Relaxed structures from a DFT study of these cases:
- a 2-atom Ni cluster on α-cristobalite SiO2(101) with 2.4 OSiMe3 and 2.4 OH per nm²
- a single Ni adatom on α-cristobalite SiO2(101) with 2.4 OSiMe3 and 2.4 OH per nm²
- a 3-atom Ni cluster on α-cristobalite SiO2(101) with 2.4 OSiMe3 and 2.4 OH per nm²
- a 4-atom Ni cluster on α-cristobalite SiO2(101) with 2.4 OSiMe3 and 2.4 OH per nm²
- a 5-atom Ni cluster on α-cristobalite SiO2(101) with 2.4 OSiMe3 and 2.4 OH per nm²
- a 6-atom Ni cluster on α-cristobalite SiO2(101) with 2.4 OSiMe3 and 2.4 OH per nm²

They can include metastable forms and reference structures, such as a clean host or a free molecule. Learned potentials proposed many of the starting structures, and made any amorphous part.

A slab (C12H48Ni6O64Si36, net moment 4 μB), relaxed in rev-vdW-DF2 with the first 40 atoms held:
166
Lattice="12.8567 0 0 -2.0524 12.6918 0 0 0 30.6" pbc="T T F"
H 7.08 2.814 2
H 3.353 5.987 2
H -0.375 9.16 2
H 8.755 12.333 2
H 1.73 0.184 2.474
H 10.859 3.357 2.474
H 7.132 6.53 2.474
H 3.405 9.703 2.474
O 5.86 1.102 3.332
O 2.133 4.275 3.332
O 11.262 7.448 3.332
O 7.535 10.621 3.332
Si 6.589 2.542 3.355
Si 2.862 5.715 3.355
Si -0.866 8.888 3.355
Si 8.264 12.061 3.355
Si 2.254 0.294 3.843
O 9.266 0.518 3.774
Si 11.383 3.467 3.843
O 5.539 3.691 3.774
Si 7.656 6.64 3.843
O 1.812 6.864 3.774
Si 3.929 9.813 3.843
O 10.942 10.037 3.774
O 0 2.816 3.898
O 9.129 5.989 3.898
O 5.402 9.162 3.898
O 1.675 12.335 3.898
Si 5.232 0.017 4.345
O 2.383 1.84 4.29
Si 1.505 3.19 4.345
O 11.512 5.013 4.29
Si 10.634 6.363 4.345
O 7.785 8.186 4.29
Si 6.907 9.536 4.345
O 4.058 11.358 4.29
O 7.806 2.577 4.414
O 4.078 5.75 4.414
O 0.351 8.923 4.414
O 9.48 12.096 4.414
Si 9.107 1.719 4.853
O 10.419 2.674 4.892
Si 5.377 4.887 4.862
O 6.688 5.845 4.892
Si 1.653 8.062 4.863
O 2.961 9.025 4.891
Si 10.774 11.234 4.863
O -0.764 12.184 4.895
O 10.693 7.017 5.834
O 5.283 0.626 5.86
O 1.528 3.819 5.853
O 6.923 10.128 5.877
O 8.903 1.103 6.337
O 5.161 4.248 6.338
O 1.468 7.453 6.353
O 10.491 10.655 6.354
O 9.513 5.113 7.187
O 0.485 1.888 7.3
Si 10.197 6.584 7.317
O 2.082 11.444 7.3
Si 4.805 0.234 7.363
Si 1.099 3.394 7.362
O 5.797 8.282 7.391
Si 6.479 9.748 7.401
O -0.166 10.043 7.65
O 11.106 0.541 7.747
O 7.365 3.665 7.743
Si 9.623 1.197 7.788
Si 5.873 4.311 7.8
Si 2.123 7.517 7.843
Si -1.661 10.662 7.816
O 3.688 1.288 7.884
O -0.049 4.389 7.949
O 3.622 6.91 7.864
O 9.088 7.64 7.851
O 5.395 10.834 7.961
Si 12.586 0.885 8.339
O 9.767 2.731 8.314
Si 8.855 4.078 8.26
O 6.017 5.842 8.313
Si 1.291 10.408 8.268
O 6.05 0.296 8.41
O 2.369 3.498 8.368
O 11.446 6.596 8.351
Si 5.126 7.208 8.427
O 2.156 9.053 8.401
O 7.737 9.812 8.434
O -1.49 12.175 8.423
O 8.693 0.368 8.819
O 4.978 3.442 8.835
O 1.205 6.606 8.81
Si 3.606 2.572 8.888
Si -0.152 5.718 8.889
Si 8.978 8.871 8.917
O 10.332 9.779 8.859
Si 5.3 12.151 8.902
O 8.877 4.687 9.773
O 1.04 11.109 9.756
H 0.388 11.839 9.777
O 12.551 1.491 9.854
H 8.371 5.499 9.946
H 12.231 2.4 9.98
O 5.199 7.649 9.978
O 3.359 2.063 10.398
O -0.34 5.313 10.448
O 8.784 8.276 10.397
H -0.151 8.386 10.357
H 4.463 8.156 10.482
O 5.193 11.79 10.506
H 7.741 2.322 10.707
H 11.038 8.057 10.888
Ni 4.019 10.149 11.088
H 6.13 1.78 11.232
H 3.958 5.048 11.21
C -0.77 8.05 11.203
H 6.392 9.642 11.202
H 8.055 11.848 11.23
H 10.127 0.926 11.263
H 2.213 6.905 11.346
C 7.194 1.803 11.507
H 6.821 6.131 11.534
Ni 1.778 10.589 11.546
H 0.923 3.635 11.557
H 5.319 4.044 11.743
C 9.723 0.036 11.766
Si 7.846 0.076 11.798
Si -0.188 6.375 11.759
Si 3.228 2.748 11.925
C 4.271 4.302 11.957
Si 8.202 8.143 11.965
H -0.629 8.801 12.001
H 8.442 5.636 12.133
Ni 2.715 8.538 12.147
H 0.921 1.993 12.245
C 7.639 6.381 12.229
C 1.615 6.585 12.249
C 6.787 9.327 12.18
C 1.416 2.976 12.284
H 7.298 2.409 12.422
H 4.345 0.654 12.51
H 2.104 5.696 12.664
H 5.954 8.869 12.734
H 7.125 10.215 12.729
H 10.133 0.013 12.788
H 4.242 4.785 12.946
H 10.626 5.511 12.881
H 9.938 9.624 12.963
C 3.918 1.5 13.144
C 11.691 5.596 13.146
H 1.612 7.373 13.072
H 7.228 6.293 13.249
C 9.509 8.64 13.209
Ni 3.293 10.549 13.226
H 1.27 3.39 13.294
H 10.333 7.927 13.32
H 12.063 4.583 13.357
Ni 1.46 12.082 13.383
C 5.126 12.115 13.429
H 4.024 12.32 13.526
Ni 1.164 9.852 13.646
H 5.337 11.036 13.584
H 3.087 1.145 13.823
H 4.729 1.887 13.778
H 11.769 6.185 14.073
H 9.012 8.733 14.19
H 5.597 12.652 14.272
